DFT results

We ran PBEsol on a 4-atom Au cluster on Ti(0001) (lowest flat-lying form) (remark: the program warned about an electronic state; the slab's magnetism may be an artefact) and found that its d_min(Au-Au) in the cluster is 3.17 Å, its shortest distance to a surface Ti atom is 2.55 Å, its cluster-projected net spin moment, Hirshfeld scheme is 0.0 Bohr magnetons and its adhesion energy relative to the free cluster frozen in its supported geometry (positive = bound) is 15.54 eV.

When Au_4 cluster on hydroxylated α-Al₂O₃(0001) with 15.3 bridging OH groups per nm² (energetically best mounded or standing shape) is calculated with r2SCAN+rVV10, the d_min(Au-Au) in the cluster is 2.50 Å, the shortest distance to a surface O atom is 2.13 Å, the total Bader charge of the cluster is -0.20 e, the cluster-projected net spin moment, Hirshfeld scheme is 0.0 Bohr magnetons and the adhesion energy relative to the free cluster frozen in its supported geometry (positive = bound) is 2.80 eV.

We ran PBEsol on a 2-atom Au cluster on bare TiN(111), ending in Ti (lowest heaped or upright form) (remark: the program warned about an electronic state; the slab's magnetism may be an artefact) and found that its d_min(Au-Au) in the cluster is 2.52 Å, its shortest distance to a surface Ti atom is 2.63 Å, its total Bader charge of the cluster is -1.13 e, its cluster-projected net spin moment, Hirshfeld scheme is 0.1 Bohr magnetons and its adhesion energy relative to the free cluster frozen in its supported geometry (positive = bound) is 3.88 eV.

We ran r2SCAN+rVV10 on monolayer WSe₂ with an adsorbed Au_6 cluster (lowest-energy 2D structure, lying flat) (remark: the flat form isn't level) and found that its d_min(Au-Au) in the cluster is 2.63 Å, its shortest distance to a surface Se atom is 2.62 Å, its total Bader charge of the cluster is -0.20 e, its cluster-projected net spin moment, Hirshfeld scheme is 0.0 Bohr magnetons and its adhesion energy relative to the free cluster frozen in its supported geometry (positive = bound) is 2.39 eV.

When monolayer WS₂ with an adsorbed Au_5 cluster (energetically best mounded or standing shape) is calculated with r2SCAN+rVV10, the d_min(Au-Au) in the cluster is 2.63 Å, the shortest distance to a surface S atom is 2.34 Å, the total Bader charge of the cluster is 0.01 e, the cluster-projected net spin moment, Hirshfeld scheme is 0.7 Bohr magnetons and the adhesion energy relative to the free cluster frozen in its supported geometry (positive = bound) is 2.21 eV.

When a 6-atom Au cluster on bare Ge(100), with buckled dimers (p(2×2)) (lowest heaped or upright form) is calculated with r2SCAN+rVV10, the d_min(Au-Au) in the cluster is 2.66 Å, the shortest distance to a surface Ge atom is 2.37 Å, the total Bader charge of the cluster is -1.17 e, the cluster-projected net spin moment, Hirshfeld scheme is 0.0 Bohr magnetons and the adhesion energy relative to the free cluster frozen in its supported geometry (positive = bound) is 9.78 eV.

When gold cluster (n = 5) on a bare TaN(100) substrate in the distorted cubic phase (lowest-energy 2D structure, lying flat) is calculated with PBEsol (remark: the thin slab's layers came apart, and that gain counts as binding; a soft, vacancy-free slab, unlike the real crystal), the d_min(Au-Au) in the cluster is 2.83 Å, the shortest distance to a surface Ta atom is 2.61 Å, the total Bader charge of the cluster is -2.21 e, the cluster-projected net spin moment, Hirshfeld scheme is 0.0 Bohr magnetons and the adhesion energy relative to the free cluster frozen in its supported geometry (positive = bound) is 8.71 eV.

We ran r2SCAN+rVV10 on Au_4 cluster on an h-BN monolayer (energetically best mounded or standing shape) and found that its d_min(Au-Au) in the cluster is 2.51 Å, its shortest distance to a surface N atom is 2.22 Å, its total Bader charge of the cluster is -0.14 e, its cluster-projected net spin moment, Hirshfeld scheme is 0.0 Bohr magnetons and its adhesion energy relative to the free cluster frozen in its supported geometry (positive = bound) is 1.63 eV.

When Au cluster with 2 atoms on Pt(111) (energetically best mounded or standing shape) is calculated with r2SCAN+rVV10 (remark: the program warned about an electronic state), the d_min(Au-Au) in the cluster is 2.49 Å, the shortest distance to a surface Pt atom is 2.66 Å, the total Bader charge of the cluster is -0.10 e, the cluster-projected net spin moment, Hirshfeld scheme is 0.0 Bohr magnetons and the adhesion energy relative to the free cluster frozen in its supported geometry (positive = bound) is 2.84 eV.

When Au_4 cluster on the clean m-HfO₂(1̄11) surface (lowest-energy 2D structure, lying flat) is calculated with r2SCAN+rVV10 (remark: the flat form isn't level), the d_min(Au-Au) in the cluster is 2.49 Å, the shortest distance to a surface O atom is 2.07 Å, the total Bader charge of the cluster is -0.22 e, the cluster-projected net spin moment, Hirshfeld scheme is 0.0 Bohr magnetons and the adhesion energy relative to the free cluster frozen in its supported geometry (positive = bound) is 4.01 eV.

When Au cluster with 3 atoms on Cu(111) (lowest-energy 2D structure, lying flat) is calculated with r2SCAN+rVV10, the d_min(Au-Au) in the cluster is 2.70 Å, the shortest distance to a surface Cu atom is 2.50 Å, the total Bader charge of the cluster is -0.77 e, the cluster-projected net spin moment, Hirshfeld scheme is 0.0 Bohr magnetons and the adhesion energy relative to the free cluster frozen in its supported geometry (positive = bound) is 7.15 eV.

When a 6-atom gold nucleus on the clean GaN(101̄0) surface (lowest-energy 2D structure, lying flat) is calculated with r2SCAN+rVV10, the d_min(Au-Au) in the cluster is 2.61 Å, the shortest distance to a surface N atom is 2.16 Å, the total Bader charge of the cluster is -0.39 e, the cluster-projected net spin moment, Hirshfeld scheme is 0.0 Bohr magnetons and the adhesion energy relative to the free cluster frozen in its supported geometry (positive = bound) is 8.43 eV.